Relaxed structures from a DFT study of the reaction O-H* + O-La(C5H5)2* → (O)2La(C5H5)* + CpH (later ligand exchange; following O-H* + LaCp3 → O-La(C5H5)2* + CpH; the grafted La is bonded to one O and two OH of the surface) on hydroxylated hexagonal La2O3(0001), with 10.0 OH per nm²

They can include metastable forms and reference structures, such as a clean host or a free molecule. Learned potentials proposed many of the starting structures, and made any amorphous part.

A slab (C10H21La37O60), relaxed in r2SCAN+rVV10 with the first 45 atoms held:
128
Lattice="11.7859 0 0 -5.893 10.2069 0 0 0 30" pbc="T T F"
O 1.963 1.134 6
O 5.892 1.134 6
O 9.82 1.134 6
O -0.001 4.536 6
O 3.927 4.536 6
O 7.856 4.536 6
O -1.966 7.938 6
O 1.963 7.938 6
O 5.892 7.938 6
La -0.001 2.267 6.603
La 3.928 2.267 6.603
La 7.856 2.267 6.603
La -1.965 5.67 6.603
La 1.963 5.67 6.603
La 5.892 5.67 6.603
La -3.93 9.072 6.603
La -0.001 9.072 6.603
La 3.928 9.072 6.603
O 3.926 0 8.106
O 7.855 0 8.106
O 11.784 0 8.106
O 1.962 3.402 8.106
O 5.891 3.402 8.106
O 9.82 3.402 8.106
O -0.002 6.805 8.106
O 3.926 6.805 8.106
O 7.855 6.805 8.106
La 1.96 1.131 9.585
La 5.888 1.131 9.585
La 9.817 1.131 9.585
La -0.005 4.533 9.585
La 3.924 4.533 9.585
La 7.853 4.533 9.585
La -1.969 7.936 9.585
La 1.96 7.936 9.585
La 5.888 7.936 9.585
O -0.004 2.265 10.241
O 3.924 2.265 10.241
O 7.853 2.265 10.241
O -1.968 5.668 10.241
O 1.96 5.668 10.241
O 5.889 5.668 10.241
O -3.933 9.07 10.241
O -0.004 9.07 10.241
O 3.924 9.07 10.241
O 5.878 1.047 12.007
O 9.886 1.187 12.021
O 5.883 7.92 11.961
O 1.891 1.159 12.056
O 3.967 4.578 12.082
O 7.776 4.571 12.067
O -1.899 7.875 12.101
O 1.93 7.903 12.157
O 0.01 4.574 12.273
La 3.91 2.231 12.661
La 7.852 2.218 12.682
La -2.066 5.637 12.736
La 5.889 5.767 12.723
La -3.945 9.047 12.717
La -0.009 9.083 12.696
La 3.985 9.122 12.743
La -0.022 2.26 12.768
La 2.059 5.636 12.8
O 5.849 2.804 14.169
O -5.691 9.866 14.201
O 3.701 0.1 14.312
O 2.436 3.258 14.288
O 9.201 3.297 14.307
O -4.032 7.041 14.259
O 8.172 0.258 14.384
O 4.022 7.385 14.352
H 5.854 3.668 14.658
O -1.589 5.895 15.112
O 0.067 8.697 15.086
O 1.793 5.808 15.243
O -0.143 2.357 15.325
O 5.775 5.179 15.251
La 1.876 1.224 15.503
La 8.067 4.774 15.735
La 5.919 7.793 15.728
La 5.796 0.847 15.782
La 9.563 1.433 15.891
La 2.157 8.019 15.927
La 3.693 4.46 15.994
La -1.946 7.997 16.005
La 0.015 4.586 16.092
O 3.962 2.128 16.624
O 7.357 2.587 16.615
O -4.002 9.337 16.69
O 4.486 9.499 16.796
O 3.935 6.646 17.235
O 7.939 6.624 17.297
O 1.737 10.064 17.329
O -1.906 3.66 17.363
O -0.003 6.9 17.363
H 7.394 2.486 17.57
O 1.835 3.345 17.648
H -3.995 9.19 17.641
H 4.138 9.347 17.681
O -1.244 9.903 17.782
H 5.869 4.24 18.027
H 7.853 6.527 18.249
H 4.117 6.702 18.177
H -0.548 9.39 18.21
H 9.579 3.745 18.272
H 0.002 6.909 18.324
H 1.582 10.172 18.271
H 1.241 3.443 18.403
H 0.277 0.354 18.494
La 3.49 1.719 18.827
C 5.517 3.83 18.966
C 0.911 0.489 19.362
H 6.948 2.147 19.372
H 3.787 5.138 19.49
H -3.834 8.774 19.48
C 6.079 2.729 19.656
C 4.44 4.314 19.74
C -4.051 9.761 19.871
H 0.269 2.473 20.15
C 0.917 1.608 20.228
C 5.357 2.548 20.857
C 4.346 3.528 20.907
C 2.422 0.098 21.038
C 1.838 1.36 21.264
H 5.561 1.804 21.615
H 3.633 3.666 21.704
H -2.737 9.82 21.666
H 2.05 2.013 22.096

A slab (C5H15La37O60), relaxed in r2SCAN+rVV10 with the first 45 atoms held:
117
Lattice="11.7859 0 0 -5.893 10.2069 0 0 0 30" pbc="T T F"
O 1.963 1.134 6
O 5.892 1.134 6
O 9.82 1.134 6
O -0.001 4.536 6
O 3.927 4.536 6
O 7.856 4.536 6
O -1.966 7.938 6
O 1.963 7.938 6
O 5.892 7.938 6
La -0.001 2.267 6.603
La 3.928 2.267 6.603
La 7.856 2.267 6.603
La -1.965 5.67 6.603
La 1.963 5.67 6.603
La 5.892 5.67 6.603
La -3.93 9.072 6.603
La -0.001 9.072 6.603
La 3.928 9.072 6.603
O 3.926 0 8.106
O 7.855 0 8.106
O 11.784 0 8.106
O 1.962 3.402 8.106
O 5.891 3.402 8.106
O 9.82 3.402 8.106
O -0.002 6.805 8.106
O 3.926 6.805 8.106
O 7.855 6.805 8.106
La 1.96 1.131 9.585
La 5.888 1.131 9.585
La 9.817 1.131 9.585
La -0.005 4.533 9.585
La 3.924 4.533 9.585
La 7.853 4.533 9.585
La -1.969 7.936 9.585
La 1.96 7.936 9.585
La 5.888 7.936 9.585
O -0.004 2.265 10.241
O 3.924 2.265 10.241
O 7.853 2.265 10.241
O -1.968 5.668 10.241
O 1.96 5.668 10.241
O 5.889 5.668 10.241
O -3.933 9.07 10.241
O -0.004 9.07 10.241
O 3.924 9.07 10.241
O 5.884 1.052 12.029
O 9.906 1.188 12.035
O 7.793 4.559 12.032
O 5.858 7.925 11.967
O 1.884 1.14 12.084
O 3.956 4.57 12.081
O -1.898 7.863 12.079
O 1.945 7.919 12.14
O -0.004 4.59 12.265
La 3.911 2.24 12.655
La 7.865 2.235 12.698
La -0.004 2.308 12.742
La 5.914 5.744 12.724
La -3.927 8.995 12.715
La -0.023 9.072 12.679
La 3.96 9.12 12.726
La -2.095 5.649 12.791
La 2.051 5.64 12.79
O 5.845 2.879 14.125
O 7.71 6.933 14.14
O 2.384 3.242 14.247
O 3.685 0.011 14.333
O 8.233 0.29 14.385
O 9.126 3.368 14.374
O 4.006 7.378 14.36
O -5.553 9.737 14.361
H 5.88 3.705 14.673
O 0.123 8.667 15.025
O 1.764 5.792 15.201
O -1.592 5.941 15.197
O -0.181 2.336 15.283
O 5.796 5.21 15.32
La 1.85 1.189 15.414
La 5.842 0.849 15.739
La 5.866 7.758 15.703
La 8.077 4.835 15.841
La 2.138 7.984 15.929
La 9.539 1.451 15.954
La 3.678 4.455 15.965
La 0.021 4.568 16.116
La -1.803 8.084 16.137
O 3.993 2.179 16.508
O 7.327 2.614 16.686
O 4.723 9.612 16.95
O 3.916 6.654 17.245
O -3.902 6.956 17.183
O 1.865 10.038 17.302
O -1.92 3.696 17.398
O 0.117 6.888 17.357
O -1.151 9.923 17.525
O 1.716 0.019 17.575
H 7.323 2.467 17.638
O 1.886 3.529 17.639
H 4.169 9.42 17.717
H -5.134 10.087 17.679
H 1.213 9.975 18.012
H -4.01 7.171 18.114
H 4.015 6.69 18.201
H 9.657 3.683 18.336
H 0.14 7.161 18.279
La 3.526 1.325 18.519
H 1.707 3.951 18.487
H 5.79 4.063 18.566
C 5.385 3.448 19.361
H 6.856 1.764 19.519
C 5.944 2.245 19.852
H 3.577 4.583 19.988
C 4.219 3.721 20.108
C 5.121 1.777 20.899
C 4.054 2.689 21.057
H 5.299 0.893 21.497
H 3.269 2.627 21.799

A slab (C5H15La37O60), relaxed in r2SCAN+rVV10 with the first 45 atoms held:
117
Lattice="11.7859 0 0 -5.893 10.2069 0 0 0 30" pbc="T T F"
O 1.963 1.134 6
O 5.892 1.134 6
O 9.82 1.134 6
O -0.001 4.536 6
O 3.927 4.536 6
O 7.856 4.536 6
O -1.966 7.938 6
O 1.963 7.938 6
O 5.892 7.938 6
La -0.001 2.267 6.603
La 3.928 2.267 6.603
La 7.856 2.267 6.603
La -1.965 5.67 6.603
La 1.963 5.67 6.603
La 5.892 5.67 6.603
La -3.93 9.072 6.603
La -0.001 9.072 6.603
La 3.928 9.072 6.603
O 3.926 0 8.106
O 7.855 0 8.106
O 11.784 0 8.106
O 1.962 3.402 8.106
O 5.891 3.402 8.106
O 9.82 3.402 8.106
O -0.002 6.805 8.106
O 3.926 6.805 8.106
O 7.855 6.805 8.106
La 1.96 1.131 9.585
La 5.888 1.131 9.585
La 9.817 1.131 9.585
La -0.005 4.533 9.585
La 3.924 4.533 9.585
La 7.853 4.533 9.585
La -1.969 7.936 9.585
La 1.96 7.936 9.585
La 5.888 7.936 9.585
O -0.004 2.265 10.241
O 3.924 2.265 10.241
O 7.853 2.265 10.241
O -1.968 5.668 10.241
O 1.96 5.668 10.241
O 5.889 5.668 10.241
O -3.933 9.07 10.241
O -0.004 9.07 10.241
O 3.924 9.07 10.241
O 5.869 1.048 12.019
O 7.787 4.583 12.037
O 5.87 7.919 11.985
O 1.885 1.132 12.06
O 9.896 1.192 12.052
O 3.96 4.582 12.09
O -1.885 7.856 12.122
O 1.952 7.913 12.131
O -0.004 4.583 12.213
La 3.896 2.238 12.646
La 7.838 2.24 12.689
La 0.007 2.307 12.739
La 5.895 5.742 12.726
La -3.93 9.022 12.728
La 0.008 9.073 12.666
La 3.965 9.12 12.733
La -2.068 5.62 12.786
La 2.037 5.636 12.813
O 5.808 2.863 14.124
O 2.365 3.225 14.18
O -3.974 7.059 14.284
O 3.992 7.336 14.329
O -5.617 9.781 14.335
O 8.142 0.322 14.379
O 9.016 3.37 14.388
O -2.255 10.183 14.395
H 5.896 3.687 14.667
O 0.117 8.655 15.024
O 1.753 5.78 15.24
O -1.556 5.863 15.183
O -0.249 2.394 15.259
O 5.839 5.23 15.279
La 1.775 1.258 15.473
La 5.819 0.846 15.73
La 5.832 7.766 15.691
La 9.497 1.478 15.909
La 3.661 4.428 15.923
La 8.082 4.85 15.869
La -1.901 8.01 15.874
La 2.125 7.973 15.985
La 0.089 4.54 16.332
O 4.107 2.166 16.509
O 7.297 2.627 16.674
O 4.337 9.443 16.712
O 3.914 6.583 17.242
O -3.914 7.093 17.237
O 1.88 3.289 17.344
O 1.643 10.062 17.349
O 0.07 6.952 17.379
O -1.975 3.687 17.454
O 1.681 0.121 17.626
H 7.241 2.519 17.628
H 4.103 9.332 17.639
O -1.351 9.849 17.655
H -3.961 9.423 17.844
H -0.594 9.437 18.088
H 4.072 6.558 18.19
H -3.953 7.018 18.196
H 7.382 0.001 18.286
H 0.053 7.073 18.333
H 9.602 3.611 18.389
H 5.615 4.405 18.363
La 3.215 1.803 18.51
C 5.176 3.877 19.202
H 6.602 2.184 19.543
H 3.354 5.076 19.668
C 5.691 2.707 19.81
C 4.005 4.244 19.9
C 4.843 2.358 20.881
C 3.796 3.305 20.933
H 4.987 1.528 21.56
H 2.991 3.325 21.655

A slab (C5H15La37O60), relaxed in r2SCAN+rVV10 with the first 45 atoms held:
117
Lattice="11.7859 0 0 -5.893 10.2069 0 0 0 30" pbc="T T F"
O 1.963 1.134 6
O 5.892 1.134 6
O 9.82 1.134 6
O -0.001 4.536 6
O 3.927 4.536 6
O 7.856 4.536 6
O -1.966 7.938 6
O 1.963 7.938 6
O 5.892 7.938 6
La -0.001 2.267 6.603
La 3.928 2.267 6.603
La 7.856 2.267 6.603
La -1.965 5.67 6.603
La 1.963 5.67 6.603
La 5.892 5.67 6.603
La -3.93 9.072 6.603
La -0.001 9.072 6.603
La 3.928 9.072 6.603
O 3.926 0 8.106
O 7.855 0 8.106
O 11.784 0 8.106
O 1.962 3.402 8.106
O 5.891 3.402 8.106
O 9.82 3.402 8.106
O -0.002 6.805 8.106
O 3.926 6.805 8.106
O 7.855 6.805 8.106
La 1.96 1.131 9.585
La 5.888 1.131 9.585
La 9.817 1.131 9.585
La -0.005 4.533 9.585
La 3.924 4.533 9.585
La 7.853 4.533 9.585
La -1.969 7.936 9.585
La 1.96 7.936 9.585
La 5.888 7.936 9.585
O -0.004 2.265 10.241
O 3.924 2.265 10.241
O 7.853 2.265 10.241
O -1.968 5.668 10.241
O 1.96 5.668 10.241
O 5.889 5.668 10.241
O -3.933 9.07 10.241
O -0.004 9.07 10.241
O 3.924 9.07 10.241
O 5.891 1.047 12.032
O 9.897 1.194 12.047
O 7.783 4.572 12.03
O 5.851 7.924 11.958
O 1.893 1.137 12.069
O 3.959 4.567 12.078
O -1.9 7.862 12.08
O 1.944 7.919 12.154
O 0.006 4.595 12.321
La 3.911 2.227 12.66
La 0.006 2.288 12.744
La 7.859 2.253 12.69
La 5.903 5.753 12.729
La -3.933 9 12.697
La -0.029 9.07 12.695
La 3.972 9.122 12.737
La -2.1 5.647 12.788
La 2.073 5.648 12.806
O 5.84 2.86 14.148
O 7.696 6.974 14.154
O 2.448 3.226 14.286
O -5.617 9.759 14.29
O -2.162 10.198 14.294
O 8.148 0.385 14.412
O 9.088 3.402 14.394
O 4.008 7.399 14.369
H 5.883 3.713 14.663
O 0.149 8.695 15.08
O -0.213 2.347 15.232
O 1.816 5.765 15.235
O -1.626 5.975 15.178
O 5.776 5.189 15.296
La 1.823 1.122 15.442
La 5.912 0.869 15.685
La 5.889 7.788 15.71
La 9.544 1.489 15.933
La 8.061 4.869 15.867
La 3.698 4.361 16.003
La -0.001 4.582 16.041
La 2.161 7.946 15.99
La -1.904 8.14 16.077
O 4.082 2.066 16.574
O 7.327 2.636 16.744
O 4.497 9.505 16.782
O -3.62 9.828 17.13
O -3.923 6.874 17.233
O 3.906 6.562 17.283
O 0.118 6.845 17.341
O -1.869 3.692 17.396
O 1.792 10.039 17.389
O 1.772 3.138 17.531
H 7.218 2.548 17.697
H 4.146 9.348 17.664
O -0.902 9.735 17.754
H 0.035 9.558 17.937
H -3.977 7.511 17.955
H 4.052 6.578 18.234
H 7.732 0.141 18.298
H -2.122 3.766 18.32
H 0.085 6.997 18.289
H 1.366 3.421 18.359
La 3.372 1.132 18.471
H 5.446 4.022 18.858
C 5.019 3.329 19.575
H 6.596 1.759 19.757
C 5.623 2.14 20.041
H 3.087 4.293 20.106
C 3.78 3.471 20.233
C 4.76 1.551 20.991
C 3.619 2.375 21.109
H 4.957 0.648 21.553
H 2.789 2.217 21.785

A slab (C5H15La37O60), relaxed in r2SCAN+rVV10 with the first 45 atoms held:
117
Lattice="11.7859 0 0 -5.893 10.2069 0 0 0 30" pbc="T T F"
O 1.963 1.134 6
O 5.892 1.134 6
O 9.82 1.134 6
O -0.001 4.536 6
O 3.927 4.536 6
O 7.856 4.536 6
O -1.966 7.938 6
O 1.963 7.938 6
O 5.892 7.938 6
La -0.001 2.267 6.603
La 3.928 2.267 6.603
La 7.856 2.267 6.603
La -1.965 5.67 6.603
La 1.963 5.67 6.603
La 5.892 5.67 6.603
La -3.93 9.072 6.603
La -0.001 9.072 6.603
La 3.928 9.072 6.603
O 3.926 0 8.106
O 7.855 0 8.106
O 11.784 0 8.106
O 1.962 3.402 8.106
O 5.891 3.402 8.106
O 9.82 3.402 8.106
O -0.002 6.805 8.106
O 3.926 6.805 8.106
O 7.855 6.805 8.106
La 1.96 1.131 9.585
La 5.888 1.131 9.585
La 9.817 1.131 9.585
La -0.005 4.533 9.585
La 3.924 4.533 9.585
La 7.853 4.533 9.585
La -1.969 7.936 9.585
La 1.96 7.936 9.585
La 5.888 7.936 9.585
O -0.004 2.265 10.241
O 3.924 2.265 10.241
O 7.853 2.265 10.241
O -1.968 5.668 10.241
O 1.96 5.668 10.241
O 5.889 5.668 10.241
O -3.933 9.07 10.241
O -0.004 9.07 10.241
O 3.924 9.07 10.241
O 5.885 1.05 12.032
O 9.907 1.188 12.034
O 7.793 4.559 12.031
O 5.857 7.925 11.967
O 1.886 1.141 12.081
O 3.955 4.569 12.08
O -1.899 7.865 12.078
O 1.945 7.917 12.14
O -0.004 4.592 12.273
La 3.911 2.239 12.657
La 7.866 2.236 12.697
La -0.003 2.305 12.741
La 5.914 5.744 12.724
La -3.928 8.997 12.718
La -0.024 9.07 12.679
La 3.959 9.121 12.727
La 2.052 5.64 12.79
La -2.097 5.651 12.792
O 5.85 2.884 14.121
O 7.703 6.932 14.137
O 3.681 0.013 14.34
O 2.388 3.241 14.25
O 8.233 0.293 14.383
O 9.127 3.371 14.376
O 4.003 7.386 14.366
O -5.553 9.74 14.36
H 5.877 3.708 14.671
O 0.12 8.665 15.026
O 1.768 5.788 15.204
O -1.6 5.951 15.197
O -0.185 2.333 15.272
O 5.789 5.21 15.321
La 1.847 1.195 15.425
La 5.851 0.85 15.73
La 5.868 7.761 15.703
La 8.073 4.835 15.839
La 2.135 7.98 15.933
La 9.54 1.449 15.957
La 3.678 4.453 15.973
La 0.012 4.566 16.097
La -1.805 8.092 16.15
O 4.01 2.179 16.506
O 7.329 2.614 16.688
O 4.751 9.624 16.96
O 3.914 6.657 17.249
O -3.903 6.945 17.185
O 1.883 10.041 17.298
O -1.913 3.693 17.395
O 0.115 6.882 17.356
O -1.119 9.929 17.532
H 7.316 2.466 17.639
O 1.858 3.463 17.606
O -4.127 10.174 17.559
H 4.195 9.427 17.723
H -5.084 10.047 17.677
H 1.227 9.985 18.005
H -4.017 7.171 18.113
H 4.019 6.694 18.204
H -2.127 3.689 18.331
H 0.147 7.14 18.282
La 3.546 1.323 18.513
H 1.646 3.848 18.464
H 5.772 4.107 18.529
C 5.36 3.504 19.331
H 6.856 1.851 19.56
C 5.929 2.323 19.862
H 3.524 4.627 19.897
C 4.177 3.778 20.051
C 5.094 1.869 20.907
C 4.011 2.768 21.024
H 5.277 1.007 21.534
H 3.214 2.713 21.754

A slab (C5H15La37O60), relaxed in r2SCAN+rVV10 with the first 45 atoms held:
117
Lattice="11.7859 0 0 -5.893 10.2069 0 0 0 30" pbc="T T F"
O 1.963 1.134 6
O 5.892 1.134 6
O 9.82 1.134 6
O -0.001 4.536 6
O 3.927 4.536 6
O 7.856 4.536 6
O -1.966 7.938 6
O 1.963 7.938 6
O 5.892 7.938 6
La -0.001 2.267 6.603
La 3.928 2.267 6.603
La 7.856 2.267 6.603
La -1.965 5.67 6.603
La 1.963 5.67 6.603
La 5.892 5.67 6.603
La -3.93 9.072 6.603
La -0.001 9.072 6.603
La 3.928 9.072 6.603
O 3.926 0 8.106
O 7.855 0 8.106
O 11.784 0 8.106
O 1.962 3.402 8.106
O 5.891 3.402 8.106
O 9.82 3.402 8.106
O -0.002 6.805 8.106
O 3.926 6.805 8.106
O 7.855 6.805 8.106
La 1.96 1.131 9.585
La 5.888 1.131 9.585
La 9.817 1.131 9.585
La -0.005 4.533 9.585
La 3.924 4.533 9.585
La 7.853 4.533 9.585
La -1.969 7.936 9.585
La 1.96 7.936 9.585
La 5.888 7.936 9.585
O -0.004 2.265 10.241
O 3.924 2.265 10.241
O 7.853 2.265 10.241
O -1.968 5.668 10.241
O 1.96 5.668 10.241
O 5.889 5.668 10.241
O -3.933 9.07 10.241
O -0.004 9.07 10.241
O 3.924 9.07 10.241
O 5.892 1.048 12.031
O 9.897 1.194 12.046
O 7.782 4.57 12.026
O 5.851 7.924 11.958
O 1.893 1.135 12.066
O 3.958 4.566 12.079
O -1.898 7.863 12.08
O 1.946 7.919 12.151
O 0.007 4.597 12.328
La 3.91 2.225 12.662
La 0.009 2.287 12.741
La 7.859 2.254 12.691
La 5.903 5.751 12.73
La -3.932 8.999 12.697
La -0.026 9.071 12.695
La 3.972 9.123 12.737
La -2.104 5.648 12.79
La 2.076 5.65 12.807
O 5.837 2.859 14.15
O 7.696 6.963 14.143
O 2.449 3.22 14.293
O -5.611 9.752 14.293
O -2.157 10.202 14.298
O 8.151 0.388 14.408
O 9.078 3.41 14.401
O 4.005 7.4 14.368
H 5.885 3.711 14.665
O 0.155 8.694 15.079
O -0.219 2.341 15.217
O 1.821 5.76 15.239
O -1.626 5.974 15.178
O 5.774 5.186 15.3
La 1.819 1.119 15.451
La 5.91 0.871 15.686
La 5.889 7.787 15.706
La 9.541 1.489 15.935
La 8.061 4.874 15.878
La 3.7 4.355 16.01
La 0 4.577 16.025
La 2.164 7.942 15.997
La -1.893 8.138 16.079
O 4.085 2.067 16.584
O 7.329 2.637 16.752
O 4.506 9.508 16.78
O -3.616 9.812 17.137
O -3.922 6.886 17.232
O 3.904 6.56 17.287
O 0.122 6.841 17.337
O -1.851 3.688 17.399
O 1.798 10.041 17.387
O 1.749 3.072 17.523
H 7.203 2.55 17.702
H 4.167 9.346 17.666
O -0.894 9.735 17.753
H -3.972 7.584 17.897
H 0.044 9.561 17.938
H 4.058 6.576 18.236
H 7.738 0.151 18.293
H 1.245 3.301 18.313
H -2.112 3.763 18.32
H 0.085 6.985 18.287
La 3.373 1.123 18.479
H 5.435 4.026 18.866
C 5.005 3.332 19.581
H 6.592 1.773 19.78
C 5.613 2.148 20.054
H 3.061 4.282 20.09
C 3.761 3.469 20.229
C 4.749 1.557 21.001
C 3.602 2.375 21.109
H 4.947 0.656 21.567
H 2.767 2.213 21.778
